First-principles data

## CdMn2O8 (space group P-3m1)
r²SCAN+rVV10 results
theoretical band gap: 1.95 eV

## PtIr2TmB (space group P4/mmm, no. 123)
GGA-PBE results
bulk modulus: 212 GPa

## SbTeI (antimony telluroiodide) (space group Pnma, no. 62)
HSE06 hybrid DFT results
theoretical band gap: 1.55 eV
expt.: SbTeI (phase not stated): optical gap = 1.28 eV (in the basal plane, E perpendicular to c)

## Mo3W3K2Te6 (space group P-6, no. 174)
r²SCAN+rVV10 results
energy of formation: -0.48 eV per atom

## Ca2RbCsF6 (space group Fm-3m, no. 225)
r²SCAN0 results
net moment: 0.00 μB per atom

## AlKGe3O8 (space group P42/m, no. 84)
r²SCAN+rVV10 results
theoretical band gap: 4.19 eV

## NbYCa2O6 (space group R-3, no. 148)
r²SCANh results
theoretical band gap: 5.32 eV

## YbHCl (space group P4/nmm)
r2SCAN meta-GGA results
volume: 16.2 Å³ per atom

## TaMoC (space group Pca21)
r2SCAN meta-GGA results
bulk modulus: 297 GPa

## FeK2Se2 (space group Ibam, no. 72)
r2SCAN meta-GGA results
volume: 29.0 Å³ per atom

## Pt3Y2Si (space group P21/c, no. 14), non-spin-polarized
r2SCAN meta-GGA results
density: 11.38 g/cm³
cohesive energy: 6.26 eV/atom
states at Fermi level: 0.433 per eV per atom

## Cu2YLaTe4 (space group P-3m1, no. 164)
HSEsol results
net moment: 0.00 μB per atom

## Ca2BiO6As (space group Cmcm, no. 63)
r2SCAN meta-GGA results
net moment: 0.00 μB per atom

## NO2Cl (nitryl chloride) (space group P212121, no. 19)
r²SCAN+D4 results
net moment: 0.00 μB per atom

## OsSr2O5 (space group C2/m, no. 12)
r2SCAN meta-GGA results
volume: 13.3 Å³ per atom

## HgPb3Br6 (space group P21/m, no. 11)
r²SCAN+rVV10 results
energy of formation: -0.91 eV per atom

## AlTlSBr2 (space group P21, no. 4)
r²SCAN+rVV10 results
density: 4.78 g/cm³
energy above competing phases: 28 meV/atom
cohesive energy: 3.56 eV/atom

## PdMoNa2As2 (space group P21/m, no. 11)
r2SCAN meta-GGA results
net moment: 0.00 μB per atom

## CsPtSn (space group F-43m)
HSE06 hybrid DFT results
theoretical band gap: 0.81 eV

## CoNiAc2O6 (space group P-3m1, no. 164)
r²SCAN+U results
volume: 12.1 Å³ per atom

## IrPa2As (space group R-3m, no. 166)
r2SCAN meta-GGA results
net moment: 0.00 μB per atom

## NiTiB2O6 (space group R-3, no. 148)
r²SCAN+U results
volume: 9.0 Å³ per atom

## AlPtV (space group F-43m, no. 216)
r²SCAN+rVV10 results
density: 9.11 g/cm³
energy above competing phases: 204 meV/atom
cohesive energy: 5.53 eV/atom

## Ho4O7BCl (space group P21/c, no. 14)
r²SCAN+rVV10 results
density: 7.71 g/cm³
energy above competing phases: -12 meV/atom

## alpha-potassium tetrabromozincate (space group P21/m, no. 11)
GGA-PBE results
energy of formation: -1.43 eV per atom

## rock salt potassium hydride
derived from diffusion Monte Carlo on cohesion (with LDA's fixed nodes, against r²SCAN) results
lowering of the cohesive energy by diffusion Monte Carlo: -0.04 eV per atom

## ZnNaP (space group P63/mmc, no. 194)
HSEsol results
theoretical band gap: 1.92 eV

## In4Pt5Zr2 (space group P3m1, no. 156), non-spin-polarized
r2SCAN meta-GGA results
energy of formation: -0.79 eV per atom

## Sr2BN2Cl (space group Pnma, no. 62)
HSE06 hybrid DFT results
theoretical least direct gap: 4.11 eV

## TcNdB2O8 (space group C2, no. 5)
r²SCAN+rVV10 results
remark: 4f moments left out
net moment: 0.00 μB per atom

## AuMnSb (space group I-4m2, no. 119)
r2SCAN meta-GGA results
net moment: 0.00 μB per atom

## AuRbF3 (space group Pm-3m, no. 221)
r2SCAN meta-GGA results
net moment: 0.00 μB per atom